Computed values

Compound, Space group, Case, Theory, Average nearest-neighbor outward relaxation at the defect site [Å], Largest host-atom relaxation distance [Å]
La₂O₂Se, "P-3m1, trigonal", "neutral lanthanum-site vacancy, calculated in a cell of 30 atoms", GGA-PBEsol, 0.354, 0.383
ordered W₀.₅Mo₀.₅SeTe, "P3m1, trigonal", "neutral selenium-site vacancy (next to 3 Mo), calculated in a cell of 24 atoms", rev-vdW-DF2, -0.046, 0.057
Hf₃Ru₃BiAs₂, "P3, trigonal", "neutral arsenic-site vacancy (next to 6 Hf and 3 Ru), calculated in a cell of 27 atoms", GGA-PBEsol, -0.193, 0.423
BeTiNi₂, "P4/mmm, tetragonal", "neutral nickel antisite on the titanium site, calculated in a cell of 32 atoms", GGA-PBEsol, -0.061, 0.120
AuSb2, Pa-3, "neutral Sb vacancy, 24-atom cell", GGA-PBE, -0.101, 0.464
C15 MgCu₂, -, "neutral copper antisite on the magnesium site, calculated in a cell of 24 atoms", GGA-PBE, -0.037, 0.129
HfTa₂C₃, "P-3m1, trigonal", "neutral hafnium-site vacancy, calculated in a cell of 24 atoms", GGA-PBEsol, 0.053, 0.081
ordered Sn₀.₅Ge₀.₅Si₂N₄, "Pm, monoclinic", "neutral tin antisite on the silicon site (site 3 of 4), calculated in a cell of 28 atoms", GGA-PBE, 0.231, 0.407
ordered Mg₀.₄Zn₀.₆S, "Cm, monoclinic", "neutral sulfur-site vacancy (site 5 of 5), calculated in a cell of 30 atoms", GGA-PBE, -0.288, 0.494
CoS2, Pa-3, "neutral S vacancy, 24-atom cell", GGA-PBEsol, 0.045, 0.163
TiAlC₂, "R-3m, rhombohedral", "neutral titanium antisite on the aluminum site, calculated in a cell of 28 atoms", GGA-PBE, -0.011, 0.028
wurtzite ZnS, "P6₃mc, hexagonal", "neutral sulfur-site vacancy, calculated in a cell of 36 atoms", GGA-PBE, -0.202, 0.628
ScGe2SbTe5, P3m1, "neutral Sb-on-Sc antisite, 36-atom cell", rev-vdW-DF2, 0.107, 0.204
ordered Ga₀.₅Al₀.₅P, "R3m, rhombohedral", "neutral aluminum-site vacancy, calculated in a cell of 28 atoms", GGA-PBEsol, -0.167, 0.191
Sn4GeS3Te2, Cm, "neutral Sn vacancy (site 3 of 4), 30-atom cell", GGA-PBEsol, 0.169, 0.193
AgBiS₂, "R-3m, rhombohedral", "neutral silver-site vacancy, calculated in a cell of 28 atoms", GGA-PBEsol, 0.158, 0.193
ordered Ga₁.₅Al₀.₅NAs, "Cmm2, orthorhombic", "neutral gallium antisite on the aluminum site, calculated in a cell of 32 atoms", GGA-PBEsol, 0.041, 0.051
Cd₂P₂O₇, "C2/m, monoclinic", "neutral oxygen-site vacancy (site 1 of 3), calculated in a cell of 33 atoms", GGA-PBE, -0.189, 0.191
Y2ScInN4, R3m, "neutral Y vacancy (site 1 of 2), 32-atom cell", GGA-PBEsol, 0.145, 0.171
MoB₂, "P6₃/mmc, hexagonal", "neutral boron-site vacancy (site 2 of 3), calculated in a cell of 48 atoms", r2SCAN meta-GGA, -0.045, 0.045
MgZn₅S₄Te₂, "P3m1, trigonal", "neutral sulfur-site vacancy (site 2 of 4), calculated in a cell of 36 atoms", GGA-PBEsol, 0.002, 0.672
Bi2Pd, I4/mmm, "neutral Bi vacancy, under -1.2% of biaxial strain in the (001) plane, 27-atom cell", PBE+D3(BJ), -0.057, 0.192
TiMo₃N₄, "P-6m2, hexagonal", "neutral nitrogen-site vacancy (next to 6 Mo), (0001)-oriented, in-plane biaxial strain of +1.5%, supercell size 32 atoms", GGA-PBE, 0.014, 0.068
ordered Hf₀.₅Zr₀.₅O₂, "I4₁/a, tetragonal", "neutral zirconium-site vacancy, calculated in a cell of 24 atoms", r2SCAN meta-GGA, 0.029, 0.238